Simulation summary

[r²SCAN+U] nickel platinum chromium oxide NiPtCrO6 (P-31c): plasma frequency = 1.54 eV, rms Fermi velocity = 1.70 ×10⁵ m/s, resistivity times mean free path = 38.0 ×10⁻¹⁶ Ω m², lowest plasma frequency = 0.96 eV, highest plasma frequency = 2.29 eV, resistivity times mean free path along best axis = 18.1 ×10⁻¹⁶ Ω m²
[DFT-r2SCAN] Co2ZrGe (Fm-3m): plasma frequency = 3.20 eV, rms Fermi velocity = 5.55 ×10⁵ m/s, resistivity times mean free path = 27.1 ×10⁻¹⁶ Ω m², spin polarisation of current = 100 %
[DFT-r2SCAN] SrIr2GaSn (P4/nmm): plasma frequency = 3.80 eV, rms Fermi velocity = 5.49 ×10⁵ m/s, resistivity times mean free path = 19.1 ×10⁻¹⁶ Ω m², lowest plasma frequency = 3.15 eV, highest plasma frequency = 4.09 eV, resistivity times mean free path along best axis = 16.3 ×10⁻¹⁶ Ω m²
[DFT-r2SCAN] intermetallic Pd2AgBi (Fm-3m): plasma frequency = 5.92 eV, rms Fermi velocity = 8.43 ×10⁵ m/s, resistivity times mean free path = 11.9 ×10⁻¹⁶ Ω m²
[DFT-r2SCAN] Zn2Ir2Co2TiZr (P-4m2): plasma frequency = 2.79 eV, rms Fermi velocity = 3.88 ×10⁵ m/s, resistivity times mean free path = 25.9 ×10⁻¹⁶ Ω m², lowest plasma frequency = 2.20 eV, highest plasma frequency = 3.69 eV, resistivity times mean free path along best axis = 16.1 ×10⁻¹⁶ Ω m²
[DFT-r2SCAN] intermetallic CaY5 (Cm): plasma frequency = 1.78 eV, rms Fermi velocity = 2.22 ×10⁵ m/s, resistivity times mean free path = 36.7 ×10⁻¹⁶ Ω m², lowest plasma frequency = 0.87 eV, highest plasma frequency = 2.29 eV, resistivity times mean free path along best axis = 23.1 ×10⁻¹⁶ Ω m²
[DFT-r2SCAN] intermetallic Ta5Fe3 (P63/mcm): plasma frequency = 2.42 eV, rms Fermi velocity = 1.97 ×10⁵ m/s, resistivity times mean free path = 17.9 ×10⁻¹⁶ Ω m², lowest plasma frequency = 2.02 eV, highest plasma frequency = 3.07 eV, resistivity times mean free path along best axis = 12.2 ×10⁻¹⁶ Ω m²
[DFT-r2SCAN] Pt2SbAs (P3m1): plasma frequency = 6.39 eV, rms Fermi velocity = 9.54 ×10⁵ m/s, resistivity times mean free path = 12.0 ×10⁻¹⁶ Ω m², lowest plasma frequency = 5.00 eV, highest plasma frequency = 6.98 eV, resistivity times mean free path along best axis = 10.1 ×10⁻¹⁶ Ω m²
[DFT-r2SCAN] La5YAg4 (P4/mmm): plasma frequency = 3.26 eV, rms Fermi velocity = 3.57 ×10⁵ m/s, resistivity times mean free path = 18.8 ×10⁻¹⁶ Ω m², lowest plasma frequency = 1.32 eV, highest plasma frequency = 3.88 eV, resistivity times mean free path along best axis = 13.6 ×10⁻¹⁶ Ω m²
[DFT-r2SCAN] intermetallic YMg9Au3 (C2/m): plasma frequency = 4.60 eV, rms Fermi velocity = 5.86 ×10⁵ m/s, resistivity times mean free path = 14.9 ×10⁻¹⁶ Ω m², lowest plasma frequency = 4.40 eV, highest plasma frequency = 4.87 eV, resistivity times mean free path along best axis = 13.7 ×10⁻¹⁶ Ω m²
[DFT-r2SCAN] intermetallic SrPdZn6 (P4/mmm): plasma frequency = 6.13 eV, rms Fermi velocity = 7.77 ×10⁵ m/s, resistivity times mean free path = 10.9 ×10⁻¹⁶ Ω m², lowest plasma frequency = 5.52 eV, highest plasma frequency = 6.41 eV, resistivity times mean free path along best axis = 9.78 ×10⁻¹⁶ Ω m²
[DFT-r2SCAN] Ca3LaPd2 (Pmc21): plasma frequency = 1.99 eV, rms Fermi velocity = 2.37 ×10⁵ m/s, resistivity times mean free path = 31.7 ×10⁻¹⁶ Ω m², lowest plasma frequency = 1.84 eV, highest plasma frequency = 2.09 eV, resistivity times mean free path along best axis = 28.0 ×10⁻¹⁶ Ω m²
[DFT-r2SCAN] IrPtCuGa (F-43m): plasma frequency = 5.75 eV, rms Fermi velocity = 7.26 ×10⁵ m/s, resistivity times mean free path = 11.9 ×10⁻¹⁶ Ω m²
[DFT-r2SCAN] PrMnSi (P4/nmm): plasma frequency = 2.13 eV, rms Fermi velocity = 2.57 ×10⁵ m/s, resistivity times mean free path = 31.2 ×10⁻¹⁶ Ω m², lowest plasma frequency = 1.49 eV, highest plasma frequency = 2.39 eV, resistivity times mean free path along best axis = 26.0 ×10⁻¹⁶ Ω m²
[DFT-r2SCAN] intermetallic CaRhGa (P4/nmm): plasma frequency = 2.34 eV, rms Fermi velocity = 4.24 ×10⁵ m/s, resistivity times mean free path = 39.9 ×10⁻¹⁶ Ω m², lowest plasma frequency = 1.21 eV, highest plasma frequency = 2.74 eV, resistivity times mean free path along best axis = 30.0 ×10⁻¹⁶ Ω m²
[r²SCAN+rVV10] intermetallic CaY5Bi6 (C2/m): plasma frequency = 2.73 eV, rms Fermi velocity = 6.58 ×10⁵ m/s, resistivity times mean free path = 45.2 ×10⁻¹⁶ Ω m², lowest plasma frequency = 2.72 eV, highest plasma frequency = 2.73 eV, resistivity times mean free path along best axis = 45.1 ×10⁻¹⁶ Ω m²
[DFT-r2SCAN] Ti6NSe2 (C2/m): plasma frequency = 2.44 eV, rms Fermi velocity = 2.59 ×10⁵ m/s, resistivity times mean free path = 23.0 ×10⁻¹⁶ Ω m², lowest plasma frequency = 2.22 eV, highest plasma frequency = 2.66 eV, resistivity times mean free path along best axis = 19.1 ×10⁻¹⁶ Ω m²
[r²SCAN+rVV10] calcium indium antimonide Ca5In4Sb5 (P4nc): plasma frequency = 1.41 eV, rms Fermi velocity = 1.85 ×10⁵ m/s, resistivity times mean free path = 50.5 ×10⁻¹⁶ Ω m², lowest plasma frequency = 1.32 eV, highest plasma frequency = 1.58 eV, resistivity times mean free path along best axis = 46.0 ×10⁻¹⁶ Ω m²
[DFT-r2SCAN] intermetallic Pr2Co6Al19 (C2/m): plasma frequency = 2.18 eV, rms Fermi velocity = 3.35 ×10⁵ m/s, resistivity times mean free path = 38.2 ×10⁻¹⁶ Ω m², lowest plasma frequency = 1.20 eV, highest plasma frequency = 3.15 eV, resistivity times mean free path along best axis = 20.9 ×10⁻¹⁶ Ω m²
[r²SCAN+rVV10] Hg2InBi5 (Cm): plasma frequency = 3.84 eV, rms Fermi velocity = 6.69 ×10⁵ m/s, resistivity times mean free path = 23.9 ×10⁻¹⁶ Ω m², lowest plasma frequency = 3.42 eV, highest plasma frequency = 4.43 eV, resistivity times mean free path along best axis = 20.0 ×10⁻¹⁶ Ω m²
[DFT-r2SCAN] intermetallic Mg2Ag2Au3 (C2/m): plasma frequency = 6.81 eV, rms Fermi velocity = 11.4 ×10⁵ m/s, resistivity times mean free path = 12.6 ×10⁻¹⁶ Ω m², lowest plasma frequency = 6.11 eV, highest plasma frequency = 7.63 eV, resistivity times mean free path along best axis = 10.3 ×10⁻¹⁶ Ω m²
[DFT-r2SCAN] FeCu2Al7 (P4/mnc): plasma frequency = 3.16 eV, rms Fermi velocity = 4.77 ×10⁵ m/s, resistivity times mean free path = 25.4 ×10⁻¹⁶ Ω m², lowest plasma frequency = 2.73 eV, highest plasma frequency = 3.35 eV, resistivity times mean free path along best axis = 22.6 ×10⁻¹⁶ Ω m²
[DFT-r2SCAN] intermetallic LaScIr4 (F-43m): plasma frequency = 2.18 eV, rms Fermi velocity = 2.60 ×10⁵ m/s, resistivity times mean free path = 31.5 ×10⁻¹⁶ Ω m²
[r²SCAN+rVV10] intermetallic CaPtBi2 (P4/nmm): plasma frequency = 5.02 eV, rms Fermi velocity = 7.47 ×10⁵ m/s, resistivity times mean free path = 16.5 ×10⁻¹⁶ Ω m², lowest plasma frequency = 2.38 eV, highest plasma frequency = 5.91 eV, resistivity times mean free path along best axis = 12.3 ×10⁻¹⁶ Ω m²
[DFT-r2SCAN] intermetallic Y5Ag (C2/m): plasma frequency = 1.99 eV, rms Fermi velocity = 2.22 ×10⁵ m/s, resistivity times mean free path = 30.3 ×10⁻¹⁶ Ω m², lowest plasma frequency = 1.74 eV, highest plasma frequency = 2.34 eV, resistivity times mean free path along best axis = 23.4 ×10⁻¹⁶ Ω m²
[DFT-r2SCAN] intermetallic Sr2PtAg2 (Cmcm): plasma frequency = 4.00 eV, rms Fermi velocity = 6.50 ×10⁵ m/s, resistivity times mean free path = 21.4 ×10⁻¹⁶ Ω m², lowest plasma frequency = 3.20 eV, highest plasma frequency = 5.08 eV, resistivity times mean free path along best axis = 14.2 ×10⁻¹⁶ Ω m²
[DFT-r2SCAN] magnesium cobalt arsenide MgCoAs (Pnma): plasma frequency = 3.03 eV, rms Fermi velocity = 3.36 ×10⁵ m/s, resistivity times mean free path = 18.7 ×10⁻¹⁶ Ω m², lowest plasma frequency = 1.47 eV, highest plasma frequency = 4.41 eV, resistivity times mean free path along best axis = 8.67 ×10⁻¹⁶ Ω m²
[DFT-r2SCAN] Zr3Hf3GeSb2 (P-62m): plasma frequency = 1.78 eV, rms Fermi velocity = 2.83 ×10⁵ m/s, resistivity times mean free path = 48.1 ×10⁻¹⁶ Ω m², lowest plasma frequency = 1.74 eV, highest plasma frequency = 1.86 eV, resistivity times mean free path along best axis = 45.0 ×10⁻¹⁶ Ω m²
[DFT-r2SCAN] strontium ruthenium copper germanide SrRuCuGe2 (I-4m2): plasma frequency = 3.99 eV, rms Fermi velocity = 4.28 ×10⁵ m/s, resistivity times mean free path = 14.2 ×10⁻¹⁶ Ω m², lowest plasma frequency = 3.21 eV, highest plasma frequency = 4.33 eV, resistivity times mean free path along best axis = 11.8 ×10⁻¹⁶ Ω m²
[DFT-r2SCAN] intermetallic WIr3 (Pmmn): plasma frequency = 4.36 eV, rms Fermi velocity = 4.56 ×10⁵ m/s, resistivity times mean free path = 12.4 ×10⁻¹⁶ Ω m², lowest plasma frequency = 4.24 eV, highest plasma frequency = 4.46 eV, resistivity times mean free path along best axis = 11.9 ×10⁻¹⁶ Ω m²
[DFT-r2SCAN] Hf6CN (P-31c): plasma frequency = 2.18 eV, rms Fermi velocity = 2.14 ×10⁵ m/s, resistivity times mean free path = 24.0 ×10⁻¹⁶ Ω m², lowest plasma frequency = 2.17 eV, highest plasma frequency = 2.19 eV, resistivity times mean free path along best axis = 24.0 ×10⁻¹⁶ Ω m²
[r²SCAN+rVV10] Ag4Te2SeS5 (Amm2): plasma frequency = 1.32 eV, rms Fermi velocity = 2.77 ×10⁵ m/s, resistivity times mean free path = 82.2 ×10⁻¹⁶ Ω m², lowest plasma frequency = 0.70 eV, highest plasma frequency = 2.02 eV, resistivity times mean free path along best axis = 36.3 ×10⁻¹⁶ Ω m²